Computed values

| formula | space group | case | method | avg. dopant–NN distance (8 neighbors) [angstrom] | relative change in volume per atom [%] |
|---|---|---|---|---|---|
| AuGa | Pnma | Si substituting for Ga, 25% Si | DFT-PBE | 2.769 | -0.936 |